Simulation summary

Within r2SCAN, vacancy-assisted lithium migration in Ti2N (space group P42/mnm, tetragonal) (occupying the Ti lattice site, associated with a missing Ti atom) is found to have a m_Li at the TS of 0.0 μ_B, a V_rel (saddle point) of -3.8 Å^3 and a minimum Li-N distance at the transition state of 2.02 Å.